DFT results

Compound & Space group & Case & Functional & Result \\
\hline
4H-SiC & P6$_{3}$mc, no. 186 & gadolinium atom occupying a carbon lattice site, Wyckoff 2a site, 4-fold coordinated by Si, mean neighbour distance 1.89 Å & DD-RSH-CAM & distance from the Gd atom to its nearest neighbour, Si (charge +2) 2.37 Å; displacement of the Gd atom from the lattice site (charge +2) 0.96 Å; distance from the Gd atom to its nearest neighbour, Si (charge +1) 2.36 Å; displacement of the Gd atom from the lattice site (charge +1) 0.93 Å; distance from the Gd atom to its nearest neighbour, C (charge -1) 2.45 Å; displacement of the Gd atom from the lattice site (charge -1) 0.91 Å \\
GeSi3 & P-4m2 & Gd on Ge's site, an ordered alloy & DFT-r2SCAN & distance from the Gd atom to its nearest neighbour, Si (charge +1) 2.70 Å; displacement of the Gd atom from the lattice site (charge +1) 0.98 Å; distance from the Gd atom to its nearest neighbour, Si (charge -1) 2.77 Å; displacement of the Gd atom from the lattice site (charge -1) 0.99 Å \\